{"compound": "α-cristobalite SiO₂(101) bearing 4.9 single silanols per nm² plus 2.5 added HCl per nm²", "system": "one impact of a neutral 25 eV Ar atom, incident along the normal, aimed at a point 0.1 Å from the highest Si atom, on a line that passes 1.16 Å from H 0.5 Å above the top and 0.81 Å from O 0.1 Å below the top, slab at 0 K, at the moment of the greatest force on the projectile", "method": "PBEsol on r2SCAN geometries", "remark": "not checked against measurements; one trajectory, not a mean", "potential energy relative to the slab at rest and the projectile at infinity [eV]": 6.70}
{"compound": "fluorinated monoclinic HfO2(-111), with 18.3 F per nm²", "system": "one impact of a neutral 50 eV Ne atom, incident along the normal, on a line that passes 1.14 Å from F 1.0 Å above the top and 1.30 Å from Hf 0.5 Å below the top, slab at 0 K, at the moment of the greatest force on the projectile", "method": "r2SCAN+rVV10 on r2SCAN geometries", "remark": "not checked against measurements; one trajectory, not a mean", "potential energy relative to the slab at rest and the projectile at infinity [eV]": 22.87}